Simulation summary

We ran r2SCAN+rVV10 on Rb6AlP3 (P21/m) and found that its principal component of the electric field gradient at the aluminum site is 5.27 ×10²¹ V/m², its EFG asymmetry parameter η at the Al site is 0.16, its magnitude of CQ(Al) is 18.7 MHz and its Al NQR frequency ν_NQR (highest line) is 5.57 MHz.
We ran r²SCAN on NiHfON (P21/m) and found that its principal component of the electric field gradient at the nickel site is -6.12 ×10²¹ V/m², its EFG asymmetry parameter η at the Ni site is 0.54, its magnitude of CQ(Ni) is 24.0 MHz, its Ni NQR frequency ν_NQR (highest line) is 12.5 MHz, its principal component of the electric field gradient at the hafnium site is 8.40 ×10²¹ V/m² and its EFG asymmetry parameter η at the Hf site is 0.43.
We ran r2SCAN+rVV10 on Sr6IrCu (C2/m) and found that its principal component of the electric field gradient at the copper site is -1.10 ×10²¹ V/m², its EFG asymmetry parameter η at the Cu site is 0.19, its magnitude of CQ(Cu) is 5.88 MHz and its Cu NQR frequency ν_NQR (highest line) is 2.96 MHz.
When La5CuS8 (I-4) is calculated with r²SCAN, the principal component of the electric field gradient at the copper site is 3.78 ×10²¹ V/m², the EFG asymmetry parameter η at the Cu site is 0.00, the magnitude of CQ(Cu) is 20.1 MHz and the Cu NQR frequency ν_NQR (highest line) is 10.0 MHz.
We ran r²SCAN on double perovskite LiLa2SbO6 and found that its principal component of the electric field gradient at the lithium site is -0.028 ×10²¹ V/m², its EFG asymmetry parameter η at the Li site is 0.90, its magnitude of CQ(Li) is 0.027 MHz, its Li NQR frequency ν_NQR (highest line) is 0.015 MHz, its principal component of the electric field gradient at the lanthanum site is -12.0 ×10²¹ V/m² and its EFG asymmetry parameter η at the La site is 0.30.
When LaYGeCl2 (P3m1) is calculated with r2SCAN+rVV10, the principal component of the electric field gradient at the lanthanum site is 3.44 ×10²¹ V/m², the EFG asymmetry parameter η at the La site is 0.00, the magnitude of CQ(La) is 17.1 MHz, the La NQR frequency ν_NQR (highest line) is 3.67 MHz, the principal component of the electric field gradient at the yttrium site is 2.74 ×10²¹ V/m² and the EFG asymmetry parameter η at the Y site is 0.00.
When Zr4Pt2O (I4/mmm) is calculated with r²SCAN, the principal component of the electric field gradient at the oxygen site is 3.07 ×10²¹ V/m², the EFG asymmetry parameter η at the O site is 0.00, the magnitude of CQ(O) is 1.90 MHz and the O NQR frequency ν_NQR (highest line) is 0.571 MHz.
When Cs2TiCl2F4 (C2/m) is calculated with r2SCAN+rVV10, the principal component of the electric field gradient at the cesium site is -6.72 ×10²¹ V/m², the EFG asymmetry parameter η at the Cs site is 0.75, the magnitude of CQ(Cs) is 0.557 MHz, the Cs NQR frequency ν_NQR (highest line) is 0.112 MHz, the principal component of the electric field gradient at the titanium site is 8.82 ×10²¹ V/m² and the EFG asymmetry parameter η at the Ti site is 0.19.